First-principles data

At the r²SCAN level, beryllium-doped Hf0.5Zr0.5O2, monoclinic P21/c polymorph, 6.25% cation-site substitution, 3.12% of O sites vacant as compensation (relaxed lattice parameters and positions (zero stress), one Hf15Zr15Be2O62 SQS, no configurational averaging) shows a ⟨ε^S⟩, static relative permittivity of 17.4, an ε_min^S (static, smallest principal value) of 15.0, a middle principal static relative permittivity at fixed strain of 18.0 and a highest principal static k value at fixed strain of 19.2.
According to r²SCAN, Ti-doped tetragonal ZrO2 (P42/nmc) with 6.25% of the cation sites substituted (in-plane cell vectors of the polar phase's (111) plane scaled by +2% biaxial strain, own orientation of lowest energy, one special quasi-random Zr30Ti2O64 cell) (remark: the same calculation in r2SCAN+rVV10 missed its lab check; the tetragonal cell is distorted, and is tetragonal only on average) has a ⟨ε^S⟩, static relative permittivity of 54.9, a clamped static out-of-plane κ for a fourfold axis about 55° to the film normal of 34.7, an ε_min^S (static, smallest principal value) of 18.5, a middle principal static relative permittivity at fixed strain of 43.7 and a highest principal static k value at fixed strain of 102.4.
At the r²SCAN level, monoclinic (P21/c) HfO2 with Nb on 3.12% of the cation sites and N on 1.56% of the anion sites (stress-free, one quasi-random Hf31NbO63N cell) shows a ⟨ε^S⟩, static relative permittivity of 18.2, an ε_min^S (static, smallest principal value) of 14.7, a middle principal static relative permittivity at fixed strain of 19.1 and a highest principal static k value at fixed strain of 20.7.
According to GGA-PBEsol, HfO2, tetragonal, S.G. P42/nmc, cation sites 12.5% Al and 12.5% Ta (relaxed lattice parameters and positions (zero stress), one Hf24Al4Ta4O64 SQS, no configurational averaging) (remark: the same calculation in r2SCAN+rVV10 missed its lab check; the tetragonal cell is distorted, and is tetragonal only on average) has a ⟨ε^S⟩, static relative permittivity of 25.4, an ε_min^S (static, smallest principal value) of 17.3, a middle principal static relative permittivity at fixed strain of 24.3 and a highest principal static k value at fixed strain of 34.5.
At the GGA-PBEsol level, tetragonal (P42/nmc) ZrO2 with La on 12.5% of the cation sites and compensating vacancies on 3.12% of the O sites, with the dopants clustered on neighbouring sites (stress-free, Zr28La4O62 cell) (remark: the same calculation in r2SCAN+rVV10 missed its lab check; the tetragonal cell is distorted, and is tetragonal only on average; the atoms moved further after the cell was relaxed, which leaves some stress) shows a ⟨ε^S⟩, static relative permittivity of 34.1, an ε_min^S (static, smallest principal value) of 25.5, a middle principal static relative permittivity at fixed strain of 35.4 and a highest principal static k value at fixed strain of 41.4.
According to DFT-LDA, P42/nmc-phase ZrO2 whose cation sites are 3.12% Mg and whose O sites are 1.56% vacant, the vacancies compensating the dopant (in-plane cell vectors of the polar phase's (111) plane scaled by -2% biaxial strain, own orientation of lowest energy, one special quasi-random Zr31MgO63 cell) (remark: the same calculation in r2SCAN+rVV10 missed its lab check) has a ⟨ε^S⟩, static relative permittivity of 38.4, a clamped static out-of-plane κ for a fourfold axis about 55° to the film normal of 48.6, an ε_min^S (static, smallest principal value) of 21.0, a middle principal static relative permittivity at fixed strain of 35.1 and a highest principal static k value at fixed strain of 58.9.
According to r²SCAN, P42/nmc-phase ZrO2 whose cation sites are 18.8% Gd and whose O sites are 4.69% vacant, the vacancies compensating the dopant (relaxed lattice parameters and positions (zero stress), one Zr26Gd6O61 SQS, no configurational averaging) (remark: the same calculation in r2SCAN+rVV10 missed its lab check; the tetragonal cell is distorted, and is tetragonal only on average; nearer to cubic than to tetragonal) has a ⟨ε^S⟩, static relative permittivity of 34.9, an ε_min^S (static, smallest principal value) of 30.7, a middle principal static relative permittivity at fixed strain of 36.0 and a highest principal static k value at fixed strain of 37.9.
According to r2SCAN+rVV10, monoclinic (P21/c) HfO2 with Yb on 6.25% of the cation sites and compensating vacancies on 1.56% of the O sites (stress-free, one quasi-random Hf30Yb2O63 cell) has a ⟨ε^S⟩, static relative permittivity of 17.0, an ε_min^S (static, smallest principal value) of 14.2, a middle principal static relative permittivity at fixed strain of 17.7 and a highest principal static k value at fixed strain of 19.1.
According to r2SCAN+rVV10, Hf0.5Zr0.5O2:Ce (Pca2₁, Ce on 6.25% of cation sites) (relaxed lattice parameters and positions (zero stress), one Hf15Zr15Ce2O64 SQS, no configurational averaging) has a ⟨ε^S⟩, static relative permittivity of 24.1, a static relative permittivity εr along the long axis a at constant strain of 21.0, an εb at fixed strain (static) of 25.8 and an ε33^S (static, polar axis c) of 25.5.
At the r2SCAN+rVV10 with PBEsol's Born charges and ε∞ level, the rutile polymorph of TiO2 ((001)-oriented film with 50% of the coherent strain on IrO2, P42/mnm symmetry, axes of the ideal rutile cell, a ≤ b, monodomain at 0 K and fixed strain) (remark: this method missed its lab check; functionals disagree over twofold along one direction; undoped rutile TiO2 comes out much too soft) shows a directionally averaged static relative permittivity εr of 228, a static dielectric constant perpendicular to the film of 305, a static k-value in the a direction of 189, a static εr along b of 189 and a total (ionic + electronic) dielectric constant in the c direction of 305.
At the GGA-PBEsol level, monoclinic (P21/c) HfO2 with V on 3.12% of the cation sites and N on 1.56% of the anion sites (stress-free, one quasi-random Hf31VO63N cell) shows a ⟨ε^S⟩, static relative permittivity of 18.9, an ε_min^S (static, smallest principal value) of 15.8, a middle principal static relative permittivity at fixed strain of 20.0 and a highest principal static k value at fixed strain of 20.9.
At the r²SCAN level, monoclinic (P21/c) Hf0.5Zr0.5O2 with La on 6.25% of the cation sites and compensating vacancies on 1.56% of the O sites (clamped to the polar phase's (001) plane at +1% biaxial strain, in its own lowest orientation, one quasi-random Hf15Zr15La2O63 cell) (remark: not checked against measurements) shows a ⟨ε^S⟩, static relative permittivity of 20.5, an ε⊥ at constant strain (long axis ∥ film normal, twofold axis in the film plane) of 17.3, a direction-averaged optical permittivity of 4.71, an ε_min^S (static, smallest principal value) of 17.0, a middle principal static relative permittivity at fixed strain of 22.1 and a highest principal static k value at fixed strain of 22.5.
According to r²SCAN, polar orthorhombic (Pca21) ZrO2 with Sr on 6.25% of the cation sites and compensating vacancies on 3.12% of the O sites ((001) film at +2% biaxial strain, one quasi-random Zr30Sr2O62 cell) (remark: not checked against measurements) has a ⟨ε^S⟩, static relative permittivity of 29.8, a low-frequency dielectric constant along the growth direction at constant strain of 32.4, a direction-averaged optical permittivity of 4.87, a static relative permittivity εr along the long axis a at constant strain of 25.2, an εb at fixed strain (static) of 31.9 and an ε33^S (static, polar axis c) of 32.4.
At the HSE level, P42/nmc-phase Hf0.5Zr0.5O2 whose cation sites are 6.25% Sc and whose O sites are 1.56% vacant, the vacancies compensating the dopant (relaxed lattice parameters and positions (zero stress), one Hf15Zr15Sc2O63 SQS, no configurational averaging) (remark: the same calculation in r2SCAN+rVV10 missed its lab check; functionals disagree widely) shows a ⟨ε^S⟩, static relative permittivity of 62.4, an ε_min^S (static, smallest principal value) of 19.4, a middle principal static relative permittivity at fixed strain of 66.9 and a highest principal static k value at fixed strain of 101.0.
According to DFT-LDA, perovskite-type SrHfO3 in which silicon replaces 1 of the hafnium atoms in 8 formula units (fully relaxed, space group R-3, pseudocubic a ≤ b ≤ c, single-domain response at constant strain, 0 K) (remark: the same calculation in r2SCAN+rVV10 missed its lab check) has a directionally averaged static relative permittivity εr of 36.3, a static k-value in the a direction of 36.3, a static εr along b of 36.3 and a total (ionic + electronic) dielectric constant in the c direction of 36.3.
At the DFT-LDA level, rutile TiO2 with 2 Al for Ti and 1 O vacancy in 8 formula units (lowest arrangement found, (100) film at -1% biaxial strain, space group P1, the ideal rutile cell's axes, single domain at 0 K and fixed strain) (remark: the same calculation in r2SCAN+rVV10 missed its lab check; undoped rutile TiO2 comes out much too soft) shows a directionally averaged static relative permittivity εr of 41.2, a static dielectric constant perpendicular to the film of 32.8, a static k-value in the a direction of 32.9, a static εr along b of 31.1 and a total (ionic + electronic) dielectric constant in the c direction of 59.7.
At the r2SCAN+rVV10 level, ZrO2:N in the monoclinic P21/c phase, N on 3.12% of the anion sublattice, compensating V_O on 1.56% of sites (in its most stable orientation for a coherent match to the (111) plane of the polar polymorph under +2% biaxial strain, Zr32O61N2 supercell) (remark: not checked against measurements) shows a ⟨ε^S⟩, static relative permittivity of 21.2, an out-of-plane static dielectric constant (constant strain, long axis ~55° and twofold axis ~55° from the film normal, normal inside the obtuse angle) of 21.6, a direction-averaged optical permittivity of 5.11, an ε_min^S (static, smallest principal value) of 18.4, a middle principal static relative permittivity at fixed strain of 22.1 and a highest principal static k value at fixed strain of 23.0.
According to DFT-LDA, HfO2:Ti (Pca2₁, Ti on 6.25% of cation sites) (relaxed lattice parameters and positions (zero stress), one Hf30Ti2O64 SQS, no configurational averaging) has a ⟨ε^S⟩, static relative permittivity of 22.8, a static relative permittivity εr along the long axis a at constant strain of 20.5, an εb at fixed strain (static) of 25.6 and an ε33^S (static, polar axis c) of 22.4.
According to r2SCAN+rVV10 with PBEsol's Born charges and ε∞, an anatase TiO2 supercell of 8 formula units with 4 Al and 4 Sb substituting for Ti (energetically most favorable arrangement found, stress-free cell (P2/c), referred to ideal anatase axes with a ≤ b, mechanically clamped single-domain response at 0 K) (remark: this method missed its lab check) has a directionally averaged static relative permittivity εr of 8.85, a static k-value in the a direction of 9.15, a static εr along b of 9.15 and a total (ionic + electronic) dielectric constant in the c direction of 8.26.
According to r2SCAN+rVV10, vacancy-compensated La-doped Pca2₁ ZrO2, La on 6.25% of cation sites and vacancies on 1.56% of O sites ((111) film, 0% biaxial strain, one Zr30La2O63 SQS) (remark: not checked against measurements) has a ⟨ε^S⟩, static relative permittivity of 26.2, a low-frequency dielectric constant along the growth direction at constant strain of 26.5, a direction-averaged optical permittivity of 5.01, a static relative permittivity εr along the long axis a at constant strain of 22.4, an εb at fixed strain (static) of 27.3 and an ε33^S (static, polar axis c) of 29.1.
At the GGA-PBEsol level, vacancy-compensated Y-doped Pca2₁ ZrO2, Y on 6.25% of cation sites and vacancies on 1.56% of O sites ((111) film, -3% biaxial strain, one Zr30Y2O63 SQS) (remark: not checked against measurements) shows a ⟨ε^S⟩, static relative permittivity of 27.9, a low-frequency dielectric constant along the growth direction at constant strain of 27.5, a direction-averaged optical permittivity of 5.42, a static relative permittivity εr along the long axis a at constant strain of 21.4, an εb at fixed strain (static) of 27.0 and an ε33^S (static, polar axis c) of 35.3.
At the GGA-PBEsol level, Pca2₁ ZrO2 with 3.12% Al on cation sites and 1.56% F on anion sites (relaxed lattice parameters and positions (zero stress), one Zr31AlO63F SQS, no configurational averaging) shows a ⟨ε^S⟩, static relative permittivity of 26.1, a static relative permittivity εr along the long axis a at constant strain of 21.9, an εb at fixed strain (static) of 28.4 and an ε33^S (static, polar axis c) of 27.9.
According to DFT-LDA, o-ZrO2 (Pca2₁, polar) with 1.56% of O sites vacant and uncompensated (Zr32O63 supercell, cell shape and volume relaxed to zero stress) (remark: not checked against measurements) has a ⟨ε^S⟩, static relative permittivity of 24.5, a direction-averaged optical permittivity of 5.78, a static relative permittivity εr along the long axis a at constant strain of 21.5, an εb at fixed strain (static) of 26.7 and an ε33^S (static, polar axis c) of 25.5.
According to HSE, the tetragonal P42/nmc phase of Hf0.5Zr0.5O2 with Y (6.25% of cation sites) and Ga (6.25% of cation sites), charge-balanced by vacancies on 3.12% of the O sublattice (relaxed lattice parameters and positions (zero stress), one Hf14Zr14Y2Ga2O62 SQS, no configurational averaging) (remark: the same calculation in r2SCAN+rVV10 missed its lab check; the tetragonal cell is distorted, and is tetragonal only on average; the cell is held, and may deform if free) has a ⟨ε^S⟩, static relative permittivity of 31.9, an ε_min^S (static, smallest principal value) of 21.2, a middle principal static relative permittivity at fixed strain of 35.7 and a highest principal static k value at fixed strain of 39.0.
At the r²SCAN level, P42/nmc-phase Hf0.5Zr0.5O2 whose cation sites are 6.25% Sb and whose O sites are 1.56% vacant, the vacancies compensating the dopant (relaxed lattice parameters and positions (zero stress), one Hf15Zr15Sb2O63 SQS, no configurational averaging) (remark: the same calculation in r2SCAN+rVV10 missed its lab check; the tetragonal cell is distorted, and is tetragonal only on average) shows a ⟨ε^S⟩, static relative permittivity of 37.7, an ε_min^S (static, smallest principal value) of 23.1, a middle principal static relative permittivity at fixed strain of 39.8 and a highest principal static k value at fixed strain of 50.4.
At the r2SCAN+rVV10 level, manganese-doped Hf0.5Zr0.5O2, monoclinic P21/c polymorph, 6.25% cation-site substitution, 3.12% of O sites vacant as compensation (relaxed lattice parameters and positions (zero stress), one Hf15Zr15Mn2O62 SQS, no configurational averaging) shows a ⟨ε^S⟩, static relative permittivity of 18.0, an ε_min^S (static, smallest principal value) of 15.3, a middle principal static relative permittivity at fixed strain of 18.9 and a highest principal static k value at fixed strain of 19.9.
According to GGA-PBEsol, Al,F-codoped t-ZrO2 (P42/nmc) with 6.25% Al on the cation sublattice and 3.12% F on the anion sublattice (relaxed lattice parameters and positions (zero stress), one Zr30Al2O62F2 SQS, no configurational averaging) (remark: the same calculation in r2SCAN+rVV10 missed its lab check) has a ⟨ε^S⟩, static relative permittivity of 41.8, an ε_min^S (static, smallest principal value) of 20.5, a middle principal static relative permittivity at fixed strain of 51.1 and a highest principal static k value at fixed strain of 53.7.
At the GGA-PBEsol level, Al,F-codoped t-Hf0.5Zr0.5O2 (P42/nmc) with 12.5% Al on the cation sublattice and 6.25% F on the anion sublattice (relaxed lattice parameters and positions (zero stress), one Hf14Zr14Al4O60F4 SQS, no configurational averaging) (remark: the same calculation in r2SCAN+rVV10 missed its lab check; the tetragonal cell is distorted, and is tetragonal only on average) shows a ⟨ε^S⟩, static relative permittivity of 35.8, an ε_min^S (static, smallest principal value) of 19.5, a middle principal static relative permittivity at fixed strain of 41.4 and a highest principal static k value at fixed strain of 46.4.
At the r²SCAN level, o-ZrO2 (Pca2₁, polar) with 3.12% of O sites vacant and uncompensated (Zr32O62 supercell, cell shape and volume relaxed to zero stress) (remark: not checked against measurements) shows a ⟨ε^S⟩, static relative permittivity of 25.8, a direction-averaged optical permittivity of 5.49, a static relative permittivity εr along the long axis a at constant strain of 22.3, an εb at fixed strain (static) of 27.6 and an ε33^S (static, polar axis c) of 27.3.
At the r2SCAN+rVV10 level, monoclinic (P21/c) HfO2 (clamped to the polar phase's (011) plane at -2% biaxial strain, in its own lowest orientation) (remark: not checked against measurements) shows a ⟨ε^S⟩, static relative permittivity of 19.4, a static permittivity normal to the film (at fixed strain, with its long axis at about 45° to the film's normal, its twofold axis in the film's plane and the normal within its acute angle) of 16.9, a direction-averaged optical permittivity of 4.56, an ε_min^S (static, smallest principal value) of 14.9, a middle principal static relative permittivity at fixed strain of 19.7 and a highest principal static k value at fixed strain of 23.6.
According to r2SCAN+rVV10, HfO2:Ti (Pca2₁, Ti on 6.25% of cation sites) ((001) film, 0% biaxial strain, one Hf30Ti2O64 SQS) (remark: not checked against measurements) has a ⟨ε^S⟩, static relative permittivity of 23.0, a low-frequency dielectric constant along the growth direction at constant strain of 23.6, a direction-averaged optical permittivity of 4.87, a static relative permittivity εr along the long axis a at constant strain of 20.3, an εb at fixed strain (static) of 25.3 and an ε33^S (static, polar axis c) of 23.6.
At the r2SCAN+rVV10 with PBEsol's Born charges and ε∞ level, perovskite SrTiO3:La,Al (1 La_Sr + 1 Al_Ti per 4 f.u.) (lowest arrangement found, (001) film clamped to the lattice of SrMoO3, space group P1, pseudocubic axes a ≤ b, single domain at 0 K and fixed strain) (remark: this method missed its lab check; for one orientation of the dopants; the cell is polar, so this may be a frozen ferroelectric's response; omits the quantum motion that keeps real SrTiO3 non-polar) shows a directionally averaged static relative permittivity εr of 91.4, a static dielectric constant perpendicular to the film of 48.0, a static k-value in the a direction of 113, a static εr along b of 113 and a total (ionic + electronic) dielectric constant in the c direction of 48.0.